DFT results

Task: estimate the r²SCAN+U result for trigonal KCaCrF$_{6}$ (P$\bar{3}$1c, No. 163).
Answer: electron effective mass m* 43.00 m₀